First-principles data

the Cu-Ag-Au compound Cu6AgAu5 (space group #65) was studied in r²SCAN, where its states at Fermi level with spin-orbit coupling equals 0.30 per eV per atom.
Within r²SCAN, Rh2CoSb (space group I4/mmm) is found to have a states at Fermi level with spin-orbit coupling of 0.30 per eV per atom.
the Hf-Zr-Nb compound HfZr3Nb (space group #2) was studied in r²SCAN, where its states at Fermi level with spin-orbit coupling equals 1.18 per eV per atom and its cohesive energy with spin-orbit coupling equals 5.75 eV/atom.
Within r²SCAN, La2PtSi (space group Amm2) is found to have a states at Fermi level with spin-orbit coupling of 0.46 per eV per atom and a cohesive energy with spin-orbit coupling of 5.39 eV/atom.
the Ta-Mo compound TaMo10 (space group #12) was studied in r²SCAN, where its states at Fermi level with spin-orbit coupling equals 0.47 per eV per atom.
Within r²SCAN, Sr2Pt3Si5 (strontium platinum silicide) (space group #72) is found to have a states at Fermi level with spin-orbit coupling of 0.29 per eV per atom.
Within r²SCAN, La3Pt4As2 (lanthanum platinum arsenide) (space group #12) is found to have a states at Fermi level with spin-orbit coupling of 0.36 per eV per atom.
Y4NpS5 (yttrium neptunium sulfide) (space group #139) was studied in r²SCAN, where its states at Fermi level with spin-orbit coupling equals 0.47 per eV per atom.
Hf2MnCo (space group P4/mmm) was studied in r²SCAN, where its states at Fermi level with spin-orbit coupling equals 0.58 per eV per atom and its cohesive energy with spin-orbit coupling equals 5.17 eV/atom.
Within r²SCAN+rVV10, AsTe (space group I4/mmm) is found to have a states at Fermi level with spin-orbit coupling of 0.31 per eV per atom.
Within r²SCAN, the Ba-Pt-Cu compound Ba4PtCu3 (space group #25) is found to have a states at Fermi level with spin-orbit coupling of 0.74 per eV per atom.
Within r²SCAN, RhPtZn4Si2 (rhodium platinum zinc silicide) (space group #187) is found to have a states at Fermi level with spin-orbit coupling of 0.15 per eV per atom and a cohesive energy with spin-orbit coupling of 3.61 eV/atom.
La2Ir4AsP3 (space group #115) was studied in r²SCAN, where its states at Fermi level with spin-orbit coupling equals 0.49 per eV per atom.
Ta3Co3N (tantalum cobalt nitride) (space group #227) was studied in r²SCAN, where its states at Fermi level with spin-orbit coupling equals 0.77 per eV per atom and its cohesive energy with spin-orbit coupling equals 6.38 eV/atom.
Within r²SCAN, the Rh-Pt-Cu compound Rh4Pt5Cu (space group #123) is found to have a states at Fermi level with spin-orbit coupling of 1.28 per eV per atom and a cohesive energy with spin-orbit coupling of 5.12 eV/atom.
AuInTe2 (space group P3m1) was studied in r²SCAN+rVV10, where its states at Fermi level with spin-orbit coupling equals 0.16 per eV per atom.